With PBEsol, we obtain for Si: the Si(001) surface with 1 Cl and 2 F added, and 1 Si removed, structure 7a7225 an energy relative to the initial configuration of 0.39 eV.